Computed values

crystal, space group, functional, formation enthalpy [eV/atom]
orthorhombic CuLa3, Imm2, r²SCAN, -0.04
orthorhombic In3AlRh2Ir2Fe4Hf4, Fmm2, HSE06, -0.43